Computed values

DFT (r2SCAN) run on arsenopyrite-type rhodium diantimonide finished: incompressibility = 114 GPa
DFT (r2SCAN) run on Y8Sc18VN27 [No. 12], (111) surface finished: surface energy γ = 1.63 J/m^2
DFT (r2SCAN) run on C15 CaAl2 [Fd-3m], (311) surface finished: E_vac − EF = 3.41 eV
DFT (r2SCAN) run on Dy4Hg [No. 139] (remark: 4f moments left out) finished: total magnetic moment per atom = 0.21 Bohr magnetons per atom
HSE06+D3 run on Zr3Pd3Sb4 [No. 220] finished: theoretical Eg^dir = 1.19 eV, D_calc = 9.16 g/cm³, energy relative to competing phases = 2 meV/atom
DFT (r2SCAN) run on Tb2PtZn [No. 11], (20-1) surface finished: surface energy γ = 1.14 J/m^2
hybrid DFT (HSE06) run on ordered Mg0.25Hg0.75Se [No. 215] finished: theoretical band-gap energy = 0.76 eV
DFT (r2SCAN) run on LaLuO3 (lanthanum lutetium oxide) [No. 62] finished: total magnetic moment per atom = 0.00 Bohr magnetons per atom
r2SCAN+rVV10 run on Ag3Au4 [Immm] finished: shear modulus of elasticity = 32 GPa, Young modulus = 89 GPa
DFT (r2SCAN) run on BaTiTeO6 [P312] finished: shear modulus of elasticity = 41 GPa, Young modulus = 108 GPa
r2SCAN+rVV10 run on AsN9 [P21/c] finished: incompressibility = 15 GPa
r2SCAN+rVV10 run on Y2O2Te (yttrium oxytelluride) [No. 139] finished: D_calc = 5.91 g/cm³, energy relative to competing phases = -128 meV/atom, cohesive energy per atom = 6.68 eV/atom
DFT (r2SCAN) run on Li2ZnSnSe4 [No. 7], neutral Zn vacancy finished: M_tot(with vacancy) − M_tot(pristine) = 0.00 Bohr magnetons
r2SCAN+U run on LuVO3 [No. 62], (100) surface finished: surface energy γ = 1.59 J/m^2
DFT (r2SCAN) run on TaCo2B4 [Immm], (001) surface, no spin finished: E_vac − EF = 5.03 eV
r2SCAN+rVV10 run on Cd4Te3Se [Pmm2], (122) surface finished: surface energy γ = 0.39 J/m^2